First-principles data

1. trigonal TiPt2Se6 (titanium platinum selenide) (space group P-3m1, trigonal): PBE+D3(BJ) formation enthalpy -0.6 eV per atom
2. delafossite AuAlO2 (space group R-3m, rhombohedral): r²SCAN (remark: doubtful: it includes the strain energy of another functional's geometry) formation enthalpy -1.8 eV per atom